r²SCAN molecular dynamics predicts that a recoiling O atom in MgO in Fm-3m (bonded to 6 Mg, 184-atom cell at 0 K, kicked along [0.2 -0.44 1], 26° from pointing at a bonded neighbour, on a line that passes 0.8 Å from the Mg atom 4.6 Å ahead, one trajectory after a recoil of 42.8 eV) has an E_kin of the PKA at 27.8 fs of 5.99 eV, an E_kin of the PKA at 41.82 fs of 1.07 eV, an E_kin of the PKA at 63.94 fs of 0.19 eV, an E_kin of the PKA at 92.26 fs of 0.62 eV, an E_kin of the PKA at 139.24 fs of 0.78 eV and an E_kin of the PKA at 210.95 fs of 0.26 eV.
r²SCAN molecular dynamics predicts that a recoiling Ge atom in SiGe in F-43m (bonded to 4 Si, 144-atom cell at 0 K, kicked along [0.75 0.4 1], 54° from pointing at a bonded neighbour, on a line that passes 1.3 Å from the Ge atom 3.7 Å ahead, one trajectory after a recoil of 24.8 eV) has an E_kin of the PKA at 668.17 fs of 0.31 eV.
r²SCAN molecular dynamics predicts that the O recoil in aluminum oxide (corundum, CN = 4 (Al), 190 atoms, 0 K, one run with E_PKA = 32.6 eV, direction [1 -0.64 -0.36 -0.5], 54° off a PKA-to-ligand vector, impact parameter b = 0.7 Å to O 2.6 Å ahead) has an E_kin of the PKA at 27.57 fs of 3.18 eV, an E_kin of the PKA at 42.26 fs of 0.90 eV, an E_kin of the PKA at 63.42 fs of 0.45 eV, an E_kin of the PKA at 94.04 fs of 1.31 eV, an E_kin of the PKA at 139.54 fs of 0.09 eV and an E_kin of the PKA at 210.79 fs of 0.04 eV.
r²SCAN molecular dynamics predicts that the N recoil in silicon nitride (beta-Si3N4 lattice, 182 atoms, 0 K, site with 3 Si nearest neighbours and on no triad axis, [0.21 -0.78 0.57 1] knock-on at 27° to an outgoing bond vector, extrapolating to pass 0.8 Å from a Si site after 1.5 Å, single run at recoil energy 24.8 eV) has an E_kin of the PKA at 25.95 fs of 3.01 eV, an E_kin of the PKA at 39.89 fs of 0.73 eV, an E_kin of the PKA at 60.31 fs of 0.16 eV, an E_kin of the PKA at 87.08 fs of 0.88 eV, an E_kin of the PKA at 130.41 fs of 0.14 eV and an E_kin of the PKA at 194.42 fs of 0.14 eV.
r²SCAN molecular dynamics predicts that the Si recoil in silicon in Fd-3m (PKA coordinated by 4 Si, 144-atom supercell, 0 K, recoil direction [-1 -0.52 -0.09], 43° from the direction to a bonded neighbor, impact parameter 1.2 Å with the Si atom 3.7 Å ahead, single trajectory, PKA energy 35.7 eV) has an E_kin of the PKA at 36.32 fs of 0.35 eV and an E_kin of the PKA at 54.57 fs of 0.04 eV.
r²SCAN molecular dynamics gives the O recoil in silica (α-quartz prototype, PKA CN = 2 (Si), N = 180 atoms, T = 0 K, v_0 along [-0.37 -0.63 1 -0.83], 23° to a PKA→neighbor bond, impact parameter b = 0.6 Å for Si 1.5 Å downrange, E_PKA = 35.7 eV, single run) an E_kin of the PKA at 27.61 fs of 1.40 eV, an E_kin of the PKA at 41.57 fs of 2.32 eV, an E_kin of the PKA at 61.98 fs of 2.09 eV, an E_kin of the PKA at 92.8 fs of 1.19 eV, an E_kin of the PKA at 140.28 fs of 0.49 eV and an E_kin of the PKA at 209.81 fs of 0.29 eV.
r²SCAN molecular dynamics gives the O recoil in hafnia (baddeleyite structure, monoclinic angle β = 99°, a < b < c, 0 K, cell size 192 atoms, knock-on atom 4-coordinated by hafnium, initial kinetic energy 24.8 eV, directed about 3° from [010] and 48° from one of its outward bond vectors, recoil axis offset 0.4 Å from the oxygen atom 2.7 Å ahead, single simulation) (remark: may be off, as a trajectory didn't conserve energy well) an E_kin of the PKA at 27.67 fs of 0.34 eV, an E_kin of the PKA at 41.95 fs of 3.25 eV, an E_kin of the PKA at 61.78 fs of 0.39 eV, an E_kin of the PKA at 95.37 fs of 1.00 eV, an E_kin of the PKA at 140.69 fs of 0.19 eV and an E_kin of the PKA at 208.19 fs of 0.05 eV.
r²SCAN molecular dynamics predicts that the Ge recoil in germanium in Fd-3m (one simulation of a primary knock-on atom with 4 bonds to germanium, 0 K cell of 144 atoms, launched with 11.9 eV roughly 3° off [111] and 3° from head-on toward a bonded neighbor, launch line passing 0.1 Å from the germanium atom 2.5 Å ahead) has an E_kin of the PKA at 7.06 fs of 10.59 eV, an E_kin of the PKA at 9.18 fs of 9.50 eV, an E_kin of the PKA at 13.87 fs of 5.85 eV, an E_kin of the PKA at 20.29 fs of 1.10 eV, an E_kin of the PKA at 26.59 fs of 0.05 eV and an E_kin of the PKA at 41.08 fs of 0.57 eV.
r²SCAN molecular dynamics gives the As recoil in gallium arsenide in F-43m (one 14.3 eV recoil event along [0.75 0.4 1] in a 144-atom cell at 0 K, 4-fold coordinated by Ga, launched 54° from the vector to a bonded neighbour, initial line of flight passing 1.3 Å from the As atom 3.8 Å ahead) an E_kin of the PKA at 60.43 fs of 3.15 eV, an E_kin of the PKA at 93.27 fs of 1.56 eV, an E_kin of the PKA at 139.82 fs of 0.58 eV, an E_kin of the PKA at 199.82 fs of 0.44 eV, an E_kin of the PKA at 304.82 fs of 0.12 eV and an E_kin of the PKA at 454.82 fs of 0.02 eV.
r²SCAN molecular dynamics gives the Al recoil in aluminum nitride in P6_3mc (wurtzite structure, bonded to 4 N, 192-atom cell at 0 K, kicked along [-0.7 1 -0.3 0.12], 50° from pointing at a bonded neighbour, on a line that passes 0.8 Å from the Al atom 3.0 Å ahead, one trajectory after a recoil of 39.1 eV) an E_kin of the PKA at 35.9 fs of 0.91 eV, an E_kin of the PKA at 55.24 fs of 0.15 eV, an E_kin of the PKA at 82.25 fs of 0.40 eV, an E_kin of the PKA at 121.45 fs of 0.18 eV, an E_kin of the PKA at 182.73 fs of 0.14 eV and an E_kin of the PKA at 270.38 fs of 0.18 eV.
r²SCAN molecular dynamics predicts that the C recoil in silicon carbide in F-43m (one 22.6 eV recoil event along [1 0.08 0.09] in a 184-atom cell at 0 K, 4-fold coordinated by Si, launched 55° from the vector to a bonded neighbour, initial line of flight passing 0.5 Å from the C atom 4.3 Å ahead) has an E_kin of the PKA at 2.36 fs of 20.34 eV, an E_kin of the PKA at 3.55 fs of 18.11 eV, an E_kin of the PKA at 4.78 fs of 15.76 eV, an E_kin of the PKA at 7.47 fs of 11.94 eV, an E_kin of the PKA at 10.56 fs of 10.58 eV and an E_kin of the PKA at 16.66 fs of 5.03 eV.
r²SCAN molecular dynamics predicts that the S recoil in tungsten disulfide (2H polytype, bonded to 3 W, 150-atom cell at 0 K, at r2SCAN+rVV10's lattice, kicked about 3° off the line of one of its bonds, away from that neighbour, 98° from pointing at a bonded neighbour, 133° from the c axis, on a line that passes 0.3 Å from the S atom 4.8 Å ahead, one trajectory after a recoil of 9.95 eV) has an E_kin of the PKA at 40.23 fs of 1.94 eV, an E_kin of the PKA at 60.65 fs of 0.47 eV, an E_kin of the PKA at 87.19 fs of 0.45 eV, an E_kin of the PKA at 134.95 fs of 0.76 eV, an E_kin of the PKA at 198.59 fs of 0.19 eV and an E_kin of the PKA at 294.13 fs of 0.02 eV.
r²SCAN molecular dynamics predicts that the C recoil in carbon in Fd-3m (PKA coordinated by 4 C, 184-atom supercell, 0 K, recoil direction [-1 -0.32 -0.49], 54° from the direction to a bonded neighbor, impact parameter 0.4 Å with the C atom 2.9 Å ahead, single trajectory, PKA energy 42.8 eV) has an E_kin of the PKA at 2.15 fs of 37.42 eV, an E_kin of the PKA at 3.47 fs of 32.23 eV, an E_kin of the PKA at 4.88 fs of 27.79 eV, an E_kin of the PKA at 7.48 fs of 20.17 eV, an E_kin of the PKA at 11.21 fs of 4.42 eV and an E_kin of the PKA at 15.86 fs of 1.55 eV.